Computed values

1. MgAl2O4 (magnesium aluminum oxide) in Fd-3m, spinel, shear system (111)[1-10], other stress components relaxed: DFT-r2SCAN distance between the Al-O neighbours that the load stretches most (at 0% shear strain) 1.916 Å, distance between the Al-O neighbours that the load stretches most (at 1.4% shear strain) 1.923 Å, distance between the Al-O neighbours that the load stretches most (at 3.5% shear strain) 1.934 Å, distance between the Al-O neighbours that the load stretches most (at 7% shear strain) 1.953 Å, distance between the Al-O neighbours that the load stretches most (at 10.5% shear strain) 1.973 Å, distance between the Al-O neighbours that the load stretches most (at 14% shear strain) 1.994 Å